InGaZnO₄ (amorphous), O atom (bonded to 1 In, 1 Ga and 1 Zn; 2.93 Å from the defect) at an O vacancy holding two H (charge 0; as two H on metals; the missing O was bonded to 2 Ga and 1 Zn; nearest metals Ga at 1.7 Å, Ga at 1.9 Å, Zn at 2.0 Å, Zn at 3.8 Å and In at 3.9 Å) / r2SCAN (remark: such values missed their lab check; a learned potential made the glass) / C_Q(¹⁷O): 5.21 MHz / EFG asymmetry parameter η: 0.13
gas-phase dissociation MoCpCl(CO)3 → MoCpCl(CO)2 + CO / ωB97M-V//ωB97X-D3(BJ) (remark: not checked against measurements; a ground state's spin is unsure) / energy required to break the bond at T = 0 K: 1.16 eV
all-amorphous HfO₂-on-InGa₃Zn₂O₈ stack, O atom (bonded to 1 Ga at 1.90 Å and 2 Hf at 2.01 to 2.05 Å; 0.7 Å into the amorphous HfO2 from the interface) in a stack / PBEsol ΔSCF on HSE06 geometries (remark: atoms' shifts narrowly missed their lab check; one small model of the interface; includes this model's interface dipole) / O 1s BE shift (reference: mean peak position inside the amorphous InGa₃Zn₂O₈ film): 0.10 eV / initial-state (IS) term of the O 1s core-level shift (CLS) with the mean line inside the amorphous InGa₃Zn₂O₈ taken as zero: -0.14 eV / final-state contribution to the O 1s core-level shift relative to the mean line inside the amorphous InGa₃Zn₂O₈: 0.24 eV
a-In–Ga–Zn–O with cation ratio In:Ga:Zn = 2:1:1, Ga atom (bonded to 4 O; 3.94 Å from the defect) at an O vacancy holding one H (charge -1; as H on metal; the missing O was bonded to 3 In and 1 Ga; nearest metals In at 1.8 Å, In at 2.4 Å, Ga at 2.6 Å, In at 3.5 Å and In at 3.6 Å) / r2SCAN (remark: such values missed their lab check; a learned potential made the glass; it may ionize in a larger cell; metals trap two of the electrons, and in HSE06 such forms are almost never as stable as charge +1; includes a lasting rearrangement of the glass) / ⁷¹Ga C_Q: -7.2 MHz / EFG asymmetry parameter η: 0.74
the aqueous cleavage of the Si-C bond of Si(OH)3-CH2NH2 (a cluster model of a low-k film, as made or after a plasma) by water, 3 further explicit waters, in pure water, associative path / ωB97M-V/C-PCM//B3LYP-D4 (remark: this method missed its lab check) / effective activation Gibbs energy at 25 °C (maximum rise above the lowest preceding minimum, reactants included): 98.0 kJ/mol / log10(k_Eyring/s⁻¹) per bond at 25 °C in pure water: -4.4
rhombohedral B₁₃N₂ (space group R3̄m, No. 166) / rev-vdW-DF2 (remark: has imaginary modes; only collinear orders in a small cell were searched) / net magnetic moment per f.u.: 0.88 μB / largest atomic magnetic moment: 0.35 μB
gaseous ScH(NHMe)2, name: hydridobis(methylamido)scandium / binary-encounter-Bethe (BEB) theory on Hartree-Fock orbitals with an ωB97M-V threshold (remark: not checked against measurements; Hartree-Fock's electronic state may differ from DFT's) / total electron-impact ionization cross section at 10 eV: 0.273 Å² / total electron-impact ionization cross section at 12 eV: 1.18 Å² / total electron-impact ionization cross section at 15 eV: 2.79 Å² / total electron-impact ionization cross section at 20 eV: 6.01 Å² / total electron-impact ionization cross section at 30 eV: 10.4 Å² / total electron-impact ionization cross section at 50 eV: 14.0 Å²
EtCpH on Ru(101̄5), EtCpH: 1-ethylcyclopentadiene / rev-vdW-DF2 (remark: this method missed its lab check on binding energies) / harmonic-oscillator adsorption free energy at 10 Pa, 200 °C: -1.63 eV / harmonic-oscillator adsorption free energy at 10 Pa, 300 °C: -1.34 eV / harmonic-oscillator adsorption free energy at 10 Pa, 400 °C: -1.05 eV
gas-phase reaction CuFCl⁻ → CuCl⁻ + F / ωB97M-V//ωB97X-D3(BJ) (remark: not checked against measurements) / energy change on dissociation at 0 K: 5.85 eV
pre-reaction complex of the gas-phase protolysis TaF₅ + H₂O₂ → Ta(OOH)F₄ + HF, multiplicity: singlet / ωB97X-D3(BJ) / d(H–F) for the bond formed by the reaction: 1.91 Å / H–F Mayer BO (bond made in the reaction): 0.04
gas-phase dissociative electron attachment e⁻ + P(OEt) → P + OEt⁻ / PBE0-D3(BJ)//ωB97X-D3(BJ) (remark: not checked against measurements) / thermodynamic threshold (T = 0 K): 1.75 eV
fluorine-terminated (101) surface of α-cristobalite SiO₂ with 4.9 F atoms/nm², surface O atom (bonded to 2 Si; 2.5 Å below the surface's top heavy atom; one of 16 alike) / PBEsol ΔSCF on r2SCAN+rVV10 geometries (remark: its lab check passed, but had no case like this) / O 1s XPS binding energy on the vacuum scale with single-line experimental calibration: 539.15 eV
Si–O bond scission by HF₂⁻(aq) in the As-doped oxide cluster model Si(OH)₃-OAs(OH)₂, associative pathway, 3 additional explicit waters, etchant concentration 1 mol/L / ωB97M-V/C-PCM//B3LYP-D4 (remark: this method missed its lab check; the change with temperature is unreliable) / log10(k_Eyring/s⁻¹) per bond at 80 °C with 1 mol/L etchant: 4.3
CH₃C(O)OOH + SiF₃(CH₃) → CH₃COOH + SiF₃(OCH₃) (in water), un-ionized molecules at 1 M in pure water, without explicit solvation / DLPNO-CCSD(T)/CBS//B3LYP-D4 plus ωB97M-V/SMD solvation (remark: checked against only a few measurements) / free energy of reaction ΔGr (T = 25 °C): -319.1 kJ/mol
wurtzite AlN alloyed with Zn and Ti at 12.5% and 12.5% of the cation sites, respectively, stress-free, Al₃₆Zn₆Ti₆N₄₈ SQS supercell, one configuration, monodomain / r2SCAN+rVV10 (remark: not checked against measurements) / second-order elastic constant C11: 356 GPa / second-order elastic constant C12: 146 GPa / second-order elastic constant C13: 121 GPa / second-order elastic constant C33: 303 GPa / second-order elastic constant C44: 103 GPa
cubic Li₂AgAl (space group F4̄3m, No. 216) / PBEsol (remark: not checked against measurements) / areal ballistic conductance for transport normal to the (001) plane: 0.861 ×10¹⁵ S/m² / areal ballistic conductance for transport normal to the (110) plane: 0.838 ×10¹⁵ S/m² / areal ballistic conductance for transport normal to the (111) plane: 0.866 ×10¹⁵ S/m² / mean ballistic G/A, averaged over all planes: 0.855 ×10¹⁵ S/m²
gaseous SiCl(OMe)2, name: chlorodimethoxosilicon / binary-encounter-Bethe (BEB) theory on Hartree-Fock orbitals with an ωB97M-V threshold (remark: not checked against measurements) / total electron-impact ionization cross section at 10 eV: 0.237 Å² / total electron-impact ionization cross section at 12 eV: 0.465 Å² / total electron-impact ionization cross section at 15 eV: 1.48 Å² / total electron-impact ionization cross section at 20 eV: 4.17 Å² / total electron-impact ionization cross section at 30 eV: 8.66 Å² / total electron-impact ionization cross section at 50 eV: 12.7 Å²
F on O's site in amorphous In-Ga-Zn oxide (In:Ga:Zn = 3:1:2), at an O site originally bonded to Ga at 1.85 Å, Zn at 2.02 Å, Zn at 2.05 Å, In at 2.11 Å, Fermi level at the conduction band minimum, against ½F2 and ½O2 / HISS (remark: a learned potential made the glass; not checked against measurements; one site in one model; the ion has left its site, so it's more like an interstitial near a neutral vacancy; includes a lasting rearrangement of the glass) / E_form, charge state -1: 0.65 eV
a-In–Ga–Zn–O with cation ratio In:Ga:Zn = 1:4:1, O atom (bonded to 2 In and 1 Ga at 1.87 to 2.08 Å), defect-free, melt-quenched sample 2 / LAK on r2SCAN geometries (remark: such values missed their lab check; a learned potential made the glass) / C_Q(¹⁷O): 4.05 MHz
lone Ir adatom on an Mg-doped Ir(111) surface (1/4 of top-layer sites substituted) / transition-state theory on r2SCAN+rVV10 (remark: not checked against measurements; the added element's arrangement is assumed; the prefactor is assumed, and may be tenfold off) / kex per path, adatom ↔ surface atom (T = 25 °C): 2.5e-07 s⁻¹ / kex per path, adatom ↔ surface atom (T = 100 °C): 0.0016 s⁻¹ / kex per path, adatom ↔ surface atom (T = 250 °C): 36 s⁻¹ / kex per path, adatom ↔ surface atom (T = 400 °C): 9300 s⁻¹
RhAl (space group Pm-3m), interstitial O, most stable site, O next to 2 Al, O taken from O2 gas / PBEsol on rescaled r2SCAN geometries (remark: not checked against measurements) / solution energy E_sol excluding zero-point energy: 0.35 eV / zero-point-corrected dissolution energy (zero-point term from r²SCAN): 0.38 eV
amorphous In-Ga-Zn oxide (In:Ga:Zn = 5:1:3), Ga atom (bonded to 4 O; 3.91 Å from the defect) at interstitial H (charge -1; as H on metal; nearest metals Zn at 1.7 Å, Zn at 1.8 Å, Zn at 1.9 Å, In at 3.3 Å and In at 3.3 Å) / r2SCAN (remark: such values missed their lab check; a learned potential made the glass; usually not the lowest form at this charge) / ⁷¹Ga C_Q: 11.4 MHz / EFG asymmetry parameter η: 0.84
iridium on the aluminum sublattice at the asymmetric Σ75 boundary between (3 4̄ 0) and (2 1̄1 10) grains of CsCl-type IrAl misoriented by 52.2°, areal antisite concentration of 1.49 nm⁻², lowest-energy geometry obtained / r2SCAN + Landauer transport (remark: this method missed its lab check on pure metals' clean boundaries; a lower structure may exist; may not be converged) / area-normalized resistance: 8.88 fΩ m² / mean electron reflection probability for incidence from the (3 4̄ 0) grain: 73.2 % / mean electron reflection probability for incidence from the (2 1̄1 10) grain: 73.4 % / Landauer conductance divided by cross-sectional area: 0.08250 ×10¹⁵ S/m²
elementary step AlHF* + * → AlH* + F* on W(110) / r2SCAN+rVV10//rev-vdW-DF2 (remark: this method puts whole depositions too far uphill) / ΔE_rxn (species adsorbed separately): 1.01 eV
the reaction SiH3N(CH3)2* → SiH2N(CH3)2* + H* on Si-terminated ZrSi2(021) (axes c < a < b) / rev-vdW-DF2 (remark: not checked against measurements) / ΔE_rxn (species adsorbed separately): -0.75 eV
a-In–Ga–Zn–O with cation ratio In:Ga:Zn = 1:3:2, O atom (neighbours Zn at 1.96 Å (which has 4 O), Ga at 1.98 Å (6 O), In at 2.19 Å (5 O), Zn at 2.28 Å (5 O)), melt-quench model no. 1, without defects, 1 eV smearing, energy calibration from the experimental ZnO peak position / r2SCAN with a full core hole (remark: not checked against measurements; a learned potential made the glass) / O K-edge absorption intensity at the top of peak 1 of 3 (as a cross section): 1.22 Mb / absolute height of the 2nd of 3 peaks in the oxygen K-edge absorption spectrum: 0.75 Mb / O K-edge XANES intensity at the top of peak 3 of 3 (as a cross section): 0.71 Mb
otherwise Cl-terminated Si(001)-(2×1), reaction SiH2Cl2(g) → SiH2Cl* + Cl* (dissociative adsorption) at the two atoms of one dimer (bare Si and bare Si), 2.36 nm² simulation cell / transition-state theory on rev-vdW-DF2//r2SCAN+rVV10 (remark: r2SCAN+rVV10 missed its lab check on barriers) / base-10 logarithm of the per-site rate (s⁻¹, per free site) of barrier crossing from the gas at 1 Torr and 400 °C: 4.1 / base-10 logarithm of the per-site rate (s⁻¹, per free site) of barrier crossing from the gas at 1 Torr and 600 °C: 3.5 / base-10 logarithm of the per-site rate (s⁻¹, per free site) of barrier crossing from the gas at 1 Torr and 800 °C: 3.1 / base-10 logarithm of the per-site rate (s⁻¹, per free site) of barrier crossing from the gas at 1 Torr and 1000 °C: 2.9 / log10(k/s⁻¹) from the adsorbed state at 400 °C: 11.1 / log10(k/s⁻¹) from the adsorbed state at 600 °C: 11.4
β-Si₃N₄ (space group P6₃/m, No. 176), substitutional S impurity at the N site, Wyckoff position 2c, coordinated by 3 Si at an average distance of 1.73 Å, most favourable growth conditions, Δμ_S = -1.14 eV and Δμ_N = -2.23 eV relative to the elemental phases / r2SCAN with HSE06 band edges (remark: not converged with the cell's size; not checked against measurements) / formation energy (charge +1, Fermi level at VBM): 0.17 eV / formation energy (charge 0, Fermi level at VBM): 4.31 eV / formation energy (charge -1, Fermi level at VBM): 8.09 eV / formation energy (EF = Eg/2): 3.06 eV
AlN (space group P63mc), ordered alloy with Zn on 1 of 8 Al sites, wurtzite structure, neutral Al7ZnN8 cell of symmetry P3m1, in tension along [0001], other stresses relaxed / HSE06 on r2SCAN geometries (remark: on a coarse k-mesh that may miss the band edges) / Eg at the highest stress reached in r2SCAN (highest filled to lowest empty state, 0 if the impurity supplies carriers): 0.00 eV
second intermediate (IM2) in Si-N bond cleavage by H₃PO₄(aq) in silicon nitride modeled as the cluster Si(NH₂)₃-NH₂, 3 further explicit waters, etchant at 1 mol/L, associative path; at this point: adduct / B3LYP-D4/C-PCM / internuclear distance of the scissile Si–N bond to the leaving group: 1.952 Å / silicon–oxygen distance in the new bond: 1.679 Å / bond angle between the newly attached and departing groups: 90 deg
wz-Al₀.₇₅Sc₀.₂₅N with a cation-site Y concentration of 8.33%, (0001) growth plane, +2% biaxial strain, disorder represented by a single quasi-random Al₃₂Sc₁₂Y₄N₄₈ supercell / LDA (remark: the same calculation in r2SCAN+rVV10 missed its lab check) / square of the thickness-mode electromechanical coupling factor kt: 31.5 %
freestanding (011)-oriented ZrO₂ thin film 8 cation layers thick, cut from the ferroelectric orthorhombic Pca2_1 phase, polar axis c, with 1 × (O²⁻ added on the positive face and O²⁻ taken off on the negative face) per 38 Å² cell / LDA on r2SCAN+rVV10 geometries (remark: not checked against measurements) / relative energy of the parent bulk polymorph, referenced to bulk monoclinic P21/c: 40.1 meV per cation